First-principles data

DFT-LDA predicts that AlZn2PdPt2Ti3 [Amm2] has a density of states within about 0.2 eV of the Fermi level of 0.631 states/eV per atom.
r2SCAN meta-GGA predicts that the (110) surface plane of Al5Ni4Ta [P4/mmm] (6.0 Å film) (remark: doubtful) has a density of states within about 0.2 eV of the Fermi level of 0.563 states/eV per atom.
DFT (PBEsol) predicts that the (100) surface plane of PtWNb6 [I4/mmm] (4.6 Å film) has a density of states within about 0.2 eV of the Fermi level of 1.220 states/eV per atom.
HSE06 hybrid DFT gives the (100) surface plane of ZrSc4N4 [I4/m] (10.7 Å film) a density of states within about 0.2 eV of the Fermi level of 0.293 states/eV per atom.
HSE06 hybrid DFT predicts that a (010) film of ZnSc3Mg (about 10 Å thick ({001} on the underlying tetragonal axes), with Lu for the outermost Sc) has a density of states within about 0.2 eV of the Fermi level of 0.529 states/eV per atom.
DFT (PBEsol) predicts that AlIr2Mo [P4/mmm] has a density of states within about 0.2 eV of the Fermi level of 0.302 states/eV per atom, a mean Fermi velocity of 6.809 10⁵ m/s, a shear modulus (Hill average) of 169.1 GPa, a Young's modulus (Hill average) of 424.5 GPa, an elastic constant C11 of 564.2 GPa and an elastic constant C12 of 117.5 GPa.
WC gives the (100) surface of Ba3Pd2Ga2 [Immm] (6.5 Å film) a density of states within about 0.2 eV of the Fermi level of 0.751 states/eV per atom.
SG4 gives Pt2AuZn6 [C2/m] a density of states within about 0.2 eV of the Fermi level of 0.261 states/eV per atom.
DFT-LDA gives the (100) surface of Zr3SiN [Cmcm] (6.9 Å film) a density of states within about 0.2 eV of the Fermi level of 0.923 states/eV per atom.
r2SCAN+SOC predicts that the (110) surface plane of W3Nb5 [P4/mmm] (6.8 Å film) has a density of states within about 0.2 eV of the Fermi level of 1.002 states/eV per atom.
HSE06 hybrid DFT predicts that a sheet of FeNbS5 [P21/m] (1 layer) (remark: doubtful: the cells may be in different spin or electronic states, so their differences needn't come from the stated change) has a density of states within about 0.2 eV of the Fermi level of 0.111 states/eV per atom, a spin polarisation near the Fermi level of 25.01 % and a largest spin moment on one atom of 2.357 μB.
r2SCAN meta-GGA gives the (101) surface plane of Bi4PdRh [P4/mmm] (7.7 Å film) a density of states within about 0.2 eV of the Fermi level of 0.515 states/eV per atom.